{"formula": "Mo2VReS8", "sg": "No. 187", "xc": "PBE+D3(BJ)", "unit-cell parameter a [Å]": 3.151, "unit cell dimension c [Å]": 23.69, "crystal density [g/cm^3]": 5.586, "nearest-neighbor distance averaged over all atoms [Å]": 2.383, "distance from sulfur to the closest atom in its first coordination shell [Å]": 2.343, "longest S–X distance (X = first-shell neighbor) [Å]": 2.403}
{"formula": "GaAlO3", "sg": "No. 146", "xc": "LAK", "remark": "doubtful: it includes the strain energy of another functional's geometry", "E_form [eV per atom]": -2.67}